Within G0W0@r²SCAN, before the exciton, Be6SiO8 (Cmc21) is found to have a theoretical QP gap Eg (G₀W₀, no e–h interaction) of 10.33 eV.

CoRh3O6 (cobalt rhodium oxide) (R3) was studied in r2SCAN, where its mean atomic volume equals 10 A^3/atom.

the (211) intermetallic LiAg3 surface (Pm-3m) was studied in r2SCAN, where its surface energy σ equals 0.9 J/m^2.

RuGe (Pm-3m) was studied in r2SCAN, where its K0 equals 234 GPa.

Within r²SCAN+U, RbFeO2 (rubidium iron oxide) (P41212) is found to have a ΔEf of -1.8 eV per atom.

Within HSE06, PbHf3O8 (lead hafnium oxide) (P2) is found to have a mean atomic volume of 13 A^3/atom.

the (010) orthorhombic SrHfO3 surface (Pnma) was studied in r2SCAN, where its surface energy σ equals 1.3 J/m^2.

Within r²SCAN+rVV10, Mg3InGaTe4 (magnesium indium gallium telluride) (I-4m2) is found to have a ρ_calc of 4.28 g/cm^3, an E_coh of 3.09 eV per atom and an electronic density of states at the Fermi level N(EF) of 0.017 per eV per atom.

Within r²SCAN+rVV10, Dy9H11S8 (R-3m) (remark: 4f levels left out) is found to have a theoretical Kane energy parameter of the lowest vertical band-to-band transition of 0.00 eV.

Within r2SCAN, Ba3SrZr4O12 (barium strontium zirconium oxide) (Cmcm) is found to have a mean atomic volume of 15 A^3/atom.

Within Meep, on PBEsol with the gap of HSE06, delafossite CuRhO2 (R-3m) (gap: HSE06, wavelength: 248, period: 100, width: 30, height: 150) is found to have a polarization extinction ratio (PER) of the wire grid at 248 nm of 46.4 dB and a pass-axis transmittance of the wire grid at 248 nm of 38 %.

Within r²SCAN+rVV10, MgPo (P63mc) is found to have a r2SCAN-BTE κl ∥ a at room temperature of 5.32 W/(m·K), a r2SCAN lattice thermal conductivity κL in the b direction at room temperature from the phonon Boltzmann equation of 5.32 W/(m·K), a phonon thermal conductivity along the c axis at room temperature from r2SCAN Boltzmann transport calculations of 6.31 W/(m·K), a Λ50 at room temperature (phonon BTE, r2SCAN) of 181.9 nm, a direction-averaged phonon thermal conductivity of the isotopically pure crystal at room temperature from the Boltzmann transport equation with r2SCAN of 5.65 W/(m·K) and a r2SCAN BTE 4ph share of heat-carrying phonon scattering at room temperature of 25.1 %.

Ti4Ge2N7 (P-3m1) was studied in r²SCAN+rVV10, where its ρ_calc equals 5.35 g/cm^3, its E_coh equals 6.03 eV per atom and its electronic density of states at the Fermi level N(EF) equals 0.25 per eV per atom.

Within r²SCAN's bands with HSE06's correction to the gap (with spin-orbit coupling), CuAu2TaTe4 (P-42m) (temperature: 600, carriers: electrons, doping: 19) is found to have a theoretical band gap in the presence of spin-orbit coupling of 1.42 eV.

Cu9Sc5Se12 (Pm) was studied in r²SCAN+rVV10, where its theoretical band gap equals 0.5 eV.

Within G0W0@r²SCAN (with r²SCAN's spin-orbit coupling added), ZnBeSe2 (R3m) is found to have a theoretical G0W0+SOC direct band gap of 3.77 eV and a theoretical ΔEg (direct minus fundamental, SOC-corrected G0W0) of 0.00 eV.

Within r2SCAN, ScNbO4 (scandium niobium oxide) (P21212) (remark: without LO-TO splitting) is found to have a top zone-centre optical mode of 816 cm-1.

Within r2SCAN, CaTaN2 (R-3m) is found to have a mean atomic volume of 12 A^3/atom.

Within r2SCAN, the (101) surface of Gd2Mn2Ni5Cu3 (Cmcm) is found to have a surface energy σ of 1.8 J/m^2.

Within a learned potential, on a structure that the potential relaxed and DFT didn't, BeMnF4 (beryllium manganese fluoride) (Cmcm) is found to have a volume after relaxation with a machine-learning interatomic potential instead of DFT of 11.75 A^3/atom, a formation energy from a machine-learning potential on its own relaxed structure without DFT relaxation of -3.257 eV per atom and a MLIP energy above competing phases (MLIP-relaxed structure, no DFT relaxation) of 22 meV/atom.

intermetallic CoRu (Pmma) was studied in r²SCAN, with independent particles, where its optical constant k of the film at 193 nm equals 2.22 and its optical constant n of the film at a wavelength of 193 nm equals 0.92.

Within Boltzmann equation in PET-MAD, on a structure that the potential relaxed and DFT didn't, Li2Zn3Ge3O4N4 (P-4) (temperature: 300) is found to have a ratio of coherences' conductivity κC to total lattice thermal conductivity at room temperature (Boltzmann equation, machine-learned force field) of 0.76 %, a relative weight of the four-phonon channel in the scattering of phonons that carry heat, from MLIP-based Boltzmann transport at room temperature of 3.0 %, a κ-weighted median phonon MFP (MLIP, BTE, 300 K) of 130.8 nm, a κ_lat (a axis, 300 K, MLIP-BTE) of 31.47 W/(m·K), a BTE-calculated LTC along the b axis at room temperature using a machine-learning force field (MLFF) of 31.47 W/(m·K) and a c-axis κ_lat at room temperature from Boltzmann transport with a machine-learned force field of 9.34 W/(m·K).

V2SiO5 (Fddd) was studied in r²SCANh, where its theoretical Eg (direct) equals 2.26 eV, its ρ_calc equals 3.92 g/cm^3 and its decomposition energy ΔEd (compound minus competing phases) equals -14 meV/atom.

Within PBEsol, Ta3Mo3N4 (tantalum molybdenum nitride) (Amm2) is found to have a G-modulus of 186 GPa and a Young's modulus E of 471 GPa.